First-principles data

Q: What does DFT-HSE06 give for the (110) face of CdSbO2Cl (P21/m, monoclinic) (9.9 Å film)?
A: The electron affinity is 3.4 eV.

Q: What does BEEF-vdW give for a 2D sheet of TiMoS4 (Cm, monoclinic) (2 layers)?
A: The electron affinity is 6.4 eV.

Task: estimate the DFT-r2SCAN result for the (010) face of Ge2SeTe (Cm, monoclinic) (6.1 Å film).
Answer: electron affinity 4.3 eV

Task: estimate the DFT-HSE06 result for a (100) film of Cs3Rb2I5 (about 8 Å thick ({211} on the underlying cubic axes), with K for the outermost Cs).
Answer: electron affinity 2.0 eV

Task: estimate the HSE06+D3 result for a 2D sheet of BiTe2Br4 (P-1, triclinic) (1 layer).
Answer: electron affinity 5.6 eV

Q: What does rSCAN give for the (100) face of Al2BP2As (I-4m2, tetragonal) (9.1 Å film)?
A: The electron affinity is 5.1 eV.

Task: estimate the DFT-HSE06 result for the (001) face of wolframite-type gallium niobate (7.4 Å film).
Answer: electron affinity 3.5 eV

Q: What does SOGGA give for the (100) face of ScBiO3 (Pnma, orthorhombic) (11.7 Å film)?
A: The electron affinity is 3.1 eV.

Q: What does HLE16 give for the (11-20) surface of Mg4CdTe5 (R3m) (6.8 Å film)?
A: The electron affinity is 3.8 eV.

Task: estimate the HSE06+D3 result for a sheet of TeSe2 (C2) (1 layer).
Answer: electron affinity 3.4 eV

Task: estimate the HSE12s result for a 2D sheet of Hf2SnS6 (P-31m, trigonal) (3 layers).
Answer: electron affinity 5.7 eV

Task: estimate the DFT-PBEsol result for the (100) face of beta-RbCrCl3 (12.0 Å film) (remark: not the ground state).
Answer: electron affinity 3.0 eV

Q: What does MS1 give for the (010) face of SrScCuTe3 (P21/m, monoclinic) (4.2 Å film)?
A: The electron affinity is 3.2 eV.

Q: What does HISS give for the (101) face of Tl2PtCl4Br2 (I4/mmm, tetragonal) (22.8 Å film)?
A: The electron affinity is 4.7 eV.

Q: What does TASK give for a neutral Mg antisite on the Cl site (Mg_Cl) (next to 2 Mg and 1 Mn) in a sheet of Mg2MnCl6 (27-atom cell) (remark: doubtful)?
A: The electron affinity is 2.7 eV.

Q: What does rMS-RPBEl give for the (110) face of PbBrI (Pnma, orthorhombic) (10.0 Å film)?
A: The electron affinity is 3.2 eV.

Q: What does r2SCAN+rVV10 give for the (110) face of magnesium acetylide (MgC2) (P42/mnm, tetragonal) (5.5 Å film)?
A: The electron affinity is 3.1 eV.

Q: What does r2SCAN+D4 give for the (100) face of CsNaTe (P4/nmm, tetragonal) (5.2 Å film)?
A: The electron affinity is 0.9 eV.

Task: estimate the MS-PBEl result for the (010) face of AgHg2InS4 (Cm, monoclinic) (6.2 Å film).
Answer: electron affinity 3.9 eV

Task: estimate the DFT (LDA) result for the (110) surface of KLiMgO2 (C2/m) (9.5 Å film).
Answer: electron affinity 2.0 eV

Q: What does DFT-PBEsol give for a 2D sheet of AsP (C2/m, monoclinic) (2 layers)?
A: The electron affinity is 4.4 eV.

Q: What does mBEEF give for the (110) face of Hg2SeTe (Pmn21, orthorhombic) (12.0 Å film) (remark: doubtful: the cells may differ in a second way, such as a distortion that only some of them made, so their differences needn't come from the stated change)?
A: The electron affinity is 4.4 eV.

Task: estimate the DFT-r2SCAN result for the (110) surface of Ta2S3 (P21/m) (8.6 Å film).
Answer: electron affinity 3.1 eV

Q: What does DFT-HSE06 give for the (001) surface of GeTe (P4/m) (9.9 Å film)?
A: The electron affinity is 4.1 eV.
Measurements on GeTe (R3m) find an electron affinity of 4.2 eV (2e+20 carriers per cm³, from Al-Al2O3-GeTe junction, tunnelling).

Task: estimate the N12-SX result for the (001) face of SbAlTe3 (P-1, triclinic) (21.5 Å film).
Answer: electron affinity 4.1 eV

Task: estimate the DFT-PBEsol result for the (100) face of Bi3SbS6 (Cmc21, orthorhombic) (10.9 Å film) (remark: doubtful: the cells may differ in a second way, such as a distortion that only some of them made, so their differences needn't come from the stated change).
Answer: electron affinity 3.7 eV

Task: estimate the DFT (LDA) result for the (010) face of monoclinic Ba2BiSbO6 (6.0 Å film).
Answer: electron affinity 2.9 eV

Task: estimate the DFT-HSE06 result for a sheet of Hf3Zr2S2Se8.
Answer: electron affinity 4.9 eV

Q: What does DFT-PBEsol give for the (010) face of Rb2ZrCl4Br2 (C2/m, monoclinic) (10.9 Å film)?
A: The electron affinity is 3.7 eV.

Q: What does r2SCAN+rVV10 give for the (100) surface of Ba3GeO (Pnma) (3.8 Å film)?
A: The electron affinity is 2.1 eV.

Q: What does DFT-HSE06 give for the (10-11) face of potassium calcium bromide (KCaBr3) (R-3, rhombohedral) (12.5 Å film)?
A: The electron affinity is 1.7 eV.

Q: What does DFT-HSE06 give for the (010) surface of Ca2AlTaO6 (P21/c) (8.1 Å film)?
A: The electron affinity is 2.1 eV.